Computed values

ScSe (scandium monoselenide) (P63/mmc, no. 194) | phonons alone in r²SCAN, at 300 K | conduction-electron mean free path at room temperature calculated with r2SCAN plus any correction for spin-orbit interaction 5.1 nm | phonon contribution to the electrical resistivity at room temperature at the r2SCAN level, with any spin-orbit coupling (SOC) correction included 34.33 uOhm cm
Mg3In2S6 (R3, no. 146) | DD-r²SCANH with spin-orbit coupling | offset of the lowest direct gap above the band gap computed with DD-r²SCANH 0.00 eV
NiCu6Zn12 (R-3, no. 148) | r²SCAN+rVV10 | volume per atom 13 Å3/atom
HgCd2Te3 (Cmc21), (310) surface | r²SCAN+rVV10 | specific surface energy 0.3 J m⁻²
CdSnI4 (P2/m) | HSE06+D3 | calculated Eg (direct) 2.74 eV | calculated Eg (with SOC) 2.15 eV | ρ_calc 5.61 g cm⁻³ | energy relative to competing phases 15 meV/atom
AgSn4Se8 (R-3m, no. 166) | the Boltzmann equation for a metal (on r²SCAN's electron-phonon coupling, with PBEsol's spin-orbit correction) | conduction-electron mean free path at room temperature calculated with r2SCAN plus any correction for spin-orbit interaction 6.9 nm | phonon contribution to the electrical resistivity at room temperature at the r2SCAN level, with any spin-orbit coupling (SOC) correction included 76.77 uOhm cm | r2SCAN square-wire resistivity ρ (w = 8 nm, T = 300 K, any SOC correction included) 110.0 uOhm cm | τ_Drude(300 K) 9.75 fs | resistivity anisotropy ρ_max/ρ_min (r2SCAN, with any spin-orbit correction) 2.17 | phonon-limited resistivity at room temperature along the most conductive direction (r2SCAN, with any spin-orbit correction) 62.99 uOhm cm
CsAu2In2 (C2/m, no. 12) | DFT (r2SCAN) | compression modulus 22 GPa
CdBe4Te5 (I-4, no. 82), temperature: 300 | DFT (r2SCAN) | largest eigenvalue of κ_lat (r2SCAN, phonon BTE, T = 300 K) 11.77 W/m·K | directionally averaged lattice thermal conductivity κl at room temperature for a monoisotopic composition (Peierls–Boltzmann equation, r2SCAN) 12.61 W/m·K | four-phonon scattering rate of heat-carrying phonons normalized to their total rate at room temperature (Boltzmann equation, r2SCAN functional) 7.3 % | phonon mean-free-path at a normalised accumulated thermal conductivity of 0.5 at room temperature (Peierls–Boltzmann equation, r²SCAN) 173.6 nm | a-axis lattice thermal conductivity at room temperature (r2SCAN, phonon BTE) 11.77 W/m·K | b-axis lattice thermal conductivity at room temperature from the Boltzmann transport equation with r2SCAN 11.77 W/m·K
Ca4Te3S (P4/mmm) | r²SCAN+rVV10 | calculated band gap 1.9 eV
InGaTe3 (Cc, no. 9) | full matrix elements in PBEsol, on HSE06's bands | electron mobility μe (full matrix elements) 190 cm² V⁻¹ s⁻¹ | hole mobility μh (full matrix elements) 160 cm² V⁻¹ s⁻¹
rock-salt CaO (Fm-3m) | hybrid DFT (HSE06) | ΔEf -3.0 eV/atom; vs experiment: formation enthalpy = -635.1 kJ/mol, or -3.291 eV/atom (cubic, 298 K)
Zr3BN (Cmcm, no. 63) | DFT (r2SCAN) | r2SCAN square-wire resistivity ρ (w = 8 nm, T = 300 K, any SOC correction included) 67.1 uOhm cm | τ_Drude (300 K, r2SCAN, SOC-corrected where applicable) 8.4 fs | phonon-limited resistivity at 77 K from the Ziman formula (r2SCAN, including any spin-orbit correction) 6.72 uOhm cm | plasma frequency ωp (r²SCAN, with any spin-orbit correction) 3.12 eV | phonon-limited TCR at room temperature (r2SCAN, including any SOC correction) 0.401 % per K | resistivity anisotropy ρ_max/ρ_min (r2SCAN, with any spin-orbit correction) 1.59
Hf7SiO16 (P1, no. 1) | DFT (r2SCAN) | net spin moment 0.0 μB/atom
MoO3 (molybdenum trioxide) (Pbcn, no. 60) | hybrid DFT (HSE06) | high-frequency dielectric constant ε∞ 4.62 | frequency of the lowest Γ-point optical mode 26 cm-1 | maximum zone-center phonon frequency with LO-TO splitting 1080 cm-1; vs experiment: MoO3 (Pnma): electronic permittivity = 5.31
K2LiVO4 (C2/m, no. 12) | hybrid DFT (HSE06) | calculated Eg (direct) 5.70 eV
Li3Pd4Sb (I4/mmm), (103) surface | DFT (r2SCAN) | E_vac − EF 3.6 eV